First-principles data

Task: estimate the rVV10 result for C6H14AuN4O12 [P-1].
Answer: calculated band gap 0.0 eV

Task: estimate the DFT-PBEsol result for LaRu2FeO6 [R3] (+2.4% biaxial strain in the (0001) plane, other dimensions held) (remark: doubtful: the cell isn't fully relaxed).
Answer: calculated band gap 0.0 eV

Q: What does DFT-HSE06 give for ordered NaMg0.5Zn0.5F3 [R3]?
A: The calculated band gap is 7.3 eV.

Task: estimate the AM05 result for Ru4Pd4Ni [I4/mmm] (+3% uniaxial strain along [001], other dimensions held).
Answer: calculated band gap 0.0 eV

Q: What does SCAN give for KNbO3 [Pm-3m]?
A: The calculated band gap is 1.9 eV.

Q: What does SOGGA give for MgRh4ZnGa2 [P4/mmm] (P4/mmm order with 100% unlike pairs)?
A: The calculated band gap is 0.0 eV.

Task: estimate the M06-2X result for InYAl2N4 [P3m1] (-1.5% biaxial strain in the (0001) plane).
Answer: calculated band gap 5.2 eV

Q: What does DFT-HSE06 give for ordered In0.8Al0.2P0.8Sb0.2 [Imm2] (at 1 GPa)?
A: The calculated band gap is 1.1 eV.

Q: What does DFT-HSE06 give for MgCrMn2B4 [Pmmm]?
A: The calculated band gap is 0.0 eV.

Q: What does DSH give for Cd2Zn2STe3 [R3m] (on the lattice of Mg2Zn2STe3)?
A: The calculated band gap is 1.3 eV.

Q: What does DD-PBE0 give for SnTeS4 [P2/m]?
A: The calculated band gap is 1.1 eV.

Task: estimate the DFT-r2SCAN result for RbCdCl3 [Pm-3m] (on the lattice of RbMnCl3).
Answer: calculated band gap 2.7 eV

Task: estimate the DFT (LDA) result for Sr5N2Se2 [C2/m] (at 2 GPa).
Answer: calculated band gap 0.7 eV

Task: estimate the DFT-r2SCAN result for CdPb3SSe3 [Imm2] (Imm2 order with 50% unlike pairs).
Answer: calculated band gap 0.6 eV

Task: estimate the DFT-HSE06 result for WMo3S6Se2 [Imm2] (+5.4% shear strain between [001] and [100]).
Answer: calculated band gap 1.2 eV

Task: estimate the DFT-HSE06 result for CsCrTe2 [R3m] (at 1.5 GPa).
Answer: calculated band gap 1.1 eV

Task: estimate the DFT-HSE06 result for K2VI5Br [I4mm].
Answer: calculated band gap 1.0 eV

Task: estimate the DFT-PBEsol result for SmMnGe [P4/nmm] (on the lattice of SmMnSi).
Answer: calculated band gap 0.0 eV

Q: What does MS0 give for MgLaNi2Sb2 [P-3m1]?
A: The calculated band gap is 0.0 eV.

Task: estimate the DFT-HSE06 result for VSi [P2_13].
Answer: calculated band gap 0.0 eV

Task: estimate the evGW0@r²SCAN result for Rb2TeBr2Cl2I2 [C2/m] (-4.5% uniaxial strain along [010], other dimensions held).
Answer: calculated band gap 3.3 eV

Q: What does DFT-PBEsol give for Lu4Sb2BiAs [R-3m] (R-3m order with 20% unlike pairs)?
A: The calculated band gap is 0.0 eV.

Q: What does DFT-HSE06 give for ScCr2Ge2 [I4/mmm] (-1.5% biaxial strain in the (001) plane, other dimensions held)?
A: The calculated band gap is 0.0 eV.

Task: estimate the B3LYP result for BiAs3Se6 [P21/m].
Answer: calculated band gap 1.5 eV

Q: What does AM05 give for NaMgSbI6 [P312]?
A: The calculated band gap is 2.3 eV.

Q: What does DFT-r2SCAN give for Y2WMoSi2C [Cm] (+1% uniaxial strain along [001])?
A: The calculated band gap is 0.0 eV.

Q: What does OFR2 give for Sr2PdLiAs2 [P-6m2] (-0.5% uniaxial strain along [010])?
A: The calculated band gap is 0.0 eV.

Q: What does DFT-HSE06 give for La3Cd4 [Immm]?
A: The calculated band gap is 0.0 eV.

Task: estimate the LAK result for V2Cr3 [I4/mmm] (-2% biaxial strain in the (001) plane).
Answer: calculated band gap 0.0 eV

Q: What does revTPSS give for TaNbAs2 [Cm]?
A: The calculated band gap is 0.0 eV.

Q: What does DFT-PBEsol give for KMg4PAs2 [P4/mmm] (at 2 GPa)?
A: The calculated band gap is 0.9 eV.

Task: estimate the DFT-HSE06 result for Hg3Al2Se6 [R3].
Answer: calculated band gap 1.5 eV